Measurements on SiC (F-43m) find a band gap of 2.39 eV (3C). 3C-SiC (F-43m) was studied in PBE0-1/3, where its theoretical band gap equals 3.52 eV.
Within PBEsol+DMFT, TiTa3Zr2N6 (R32) is found to have a theoretical band gap of 0.00 eV.